First-principles data

fluorinated monoclinic HfO2(-111), with 18.3 F per nm², surface Hf atom (bonded to 3 O and 5 F; 2.1 Å below the adsorbate-free surface's top heavy atom) beside intact adsorbed HfCl4, coverage 0.76 per nm²
functional: r2SCAN on r2SCAN+rVV10 geometries
remark: the surface is metastable, as it has a lower form; partly dissociated, with a bond stretched by over 18%; a bond of the surface opens
ground-state QTAIM charge of Hf: 2.74 e
q_Bader(Hf) with the core hole (hole charge included): 2.92 e

β-Si3N4(0001) surface with 6.0 NH2 and 6.0 NH groups per nm², Hf atom (in C13H17HfO; bonded to O and 10 C, and to N of the surface) of the adsorbed product of the step N-H* + Hf(MeCp)2Me(OMe) → N-Hf(MeCp)2(OMe)* + CH4, coverage 0.67 per nm²
functional: r2SCAN on r2SCAN+rVV10 geometries
remark: the product may have lower forms
ground-state QTAIM charge of Hf: 2.32 e
q_Bader(Hf) with the core hole (hole charge included): 2.26 e
core-hole-induced increase in the adsorbate's Bader electron count (overestimates CT): 0.27

amorphous SiO2 with 4.1 Si-CH3 groups/nm², Hf atom (bonded to 4 I, and to 2 O of the surface) of intact adsorbed HfI4, coverage 0.69 per nm²
functional: r2SCAN on r2SCAN+rVV10 geometries
remark: one small patch, and a learned potential made the glass; at best metastable, as a reacted form is lower
ground-state QTAIM charge of Hf: 2.12 e
q_Bader(Hf) with the core hole (hole charge included): 1.90 e
core-hole-induced increase in the adsorbate's Bader electron count (overestimates CT): 0.14

one Hf atom on a perfect, vacancy-free 1T-TiS2 ML sheet (freestanding), where it lands
functional: r2SCAN+rVV10
Bader charge on the Hf atom: 1.78 e
shortest Hf–S distance d_min: 2.31 Å
shortest Hf–Ti distance d_min: 3.33 Å

HfZrO4 (space group Pc), Mg on Hf's site next to a vacancy of O, polar orthorhombic phase, Hf and Zr in alternate (001) planes, charge 0, on the O site with 2 Hf at 2.04 to 2.13 Å and 1 Zr at 2.17 Å, atom: Hf with 6 O at 2.00 to 2.23 Å, 2.4 Å from the defect
functional: DFT-r2SCAN
Hf Bader charge q (ground state): 2.60 e
Δq_Bader(Hf) relative to the pristine bulk: -0.06 e

monoclinic HfO2(001) sandwiched between TiN(111) electrodes, Hf atom (bonded to 7 O at 2.08 to 2.28 Å; 5.4 Å into the monoclinic HfO2(001) from the electrode's outer plane) in a stack
functional: DFT-r2SCAN
remark: one small model of the interface
ground-state QTAIM charge of Hf: 2.73 e

cubic Al3Sc (space group Pm-3m), Hf replacing Al (HfAl)
functional: DFT-r2SCAN
Bader charge on Hf: 0.36 e
Hf magnetic moment: 0.0 Bohr magnetons
V_rel: 12.1 Å³
closest Hf-Al contact: 2.87 Å
closest Hf-Sc contact: 2.98 Å

bare GaAs(110), Hf atom (in Cl3Hf; bonded to 3 Cl, and to As of the surface) of the adsorbed product of the step HfCl4 → HfCl3* + Cl*, coverage 0.74 per nm²
functional: r2SCAN on r2SCAN+rVV10 geometries
remark: the product may have lower forms
ground-state QTAIM charge of Hf: 2.16 e

orthorhombic-phase Hf0.5Zr0.5O2 with TiN(111) top and bottom electrodes, Hf atom (bonded to 7 O at 2.02 to 2.26 Å; 5.1 Å into the orthorhombic Hf0.5Zr0.5O2 from the electrode's outer plane that the polarization points towards) in a stack
functional: DFT-r2SCAN
remark: one small model of the interface; the stack's own moments are left out
ground-state QTAIM charge of Hf: 2.64 e

monoclinic InGaZnO4 (space group P2/m), Hf-Zn pair (HfIn–ZnGa), Ga and Zn ordered in rows, charge 0, on the In site with 6 O at 2.17 to 2.23 Å, atom: Hf with 7 O at 2.07 to 2.35 Å, part of the defect
functional: DFT-r2SCAN
Hf Bader charge q (ground state): 2.65 e

monoclinic HfO2(010) sandwiched between Mo(110) electrodes with 5.6 additional O atoms/nm², Hf atom (bonded to 7 O at 2.03 to 2.25 Å; 5.3 Å into the monoclinic HfO2(010) from the electrode's outer plane) in a stack
functional: DFT-r2SCAN
remark: one small model of the interface
ground-state QTAIM charge of Hf: 2.72 e

zinc-blende ZnS(110), with one H2S for each top Zn, a third of them split into SH and H, Hf atom (in Cl3Hf; bonded to 3 Cl, and to 3 S of the surface) of the adsorbed product of the step S-H* + HfCl4 → S-HfCl3* + HCl, coverage 0.82 per nm²
functional: r2SCAN on r2SCAN+rVV10 geometries
remark: the surface is metastable, as it has a lower form; the product may have lower forms; less sure, as electrons probably drifted into a level that the hole pulls down
q_Bader(Hf) with the core hole (hole charge included): 2.25 e
core-hole-induced increase in the adsorbate's Bader electron count (overestimates CT): 0.55